| formula | space group | theory | hole effective mass mh* harmonically averaged over directions [m_0] |
|---|---|---|---|
| monoclinic C8H20Cl4Se2Sn | P2_1/c | r2SCAN+D3(BJ)-ATM | 3.066 |